Computed values

DFT (r2SCAN) run on Ti5Co2 (C2/c, No. 15) finished: a-axis length = 13.65 Å, cell parameter along the b axis = 5.577 Å, c-axis length = 5.618 Å
hybrid DFT (HSE06) run on Y6Te3Se2 (C2/m, No. 12), neutral Y vacancy (V(Y)) (next to 3 Se and 3 Te), pure-element reservoirs, 33-atom supercell (remark: doubtful: it includes the strain energy of another functional's geometry) finished: formation enthalpy = 1.00 eV
vdW-DF3-opt1 run on Ti4Ru5Al (P4/mmm, No. 123) finished: electronic density of states near the Fermi level (within about 0.2 eV) = 0.278 states/eV per atom
DFT-PBEsol run on Ba2TiSe4 (I4/mmm, No. 139), (100) facet, 12.3 Å slab (remark: doubtful: the cell's symmetry or starting geometry may have kept it from a lower structure) finished: E_vac − E_CBM = 4.30 eV